Calculated properties

1. MnNbOF5·4H2O (#4): r²SCAN+U+rVV10 shifted to the HSE06 gap direct absorption edge (α = 1 μm⁻¹) 3.60 eV, calculated offset of the absorption onset above the band gap 0.03 eV, direct absorption edge (α = 10 μm⁻¹) 4.50 eV, direct absorption coefficient at 589 nm 0.00 per μm, theoretical maximum power conversion efficiency of a 0.5 μm thick solar cell from direct absorption 0.3 %
2. Er1 I6 Tl3 (#5): r²SCAN+rVV10 (remark: 4f levels left out) calculated VBM–CBM gap 2.85 eV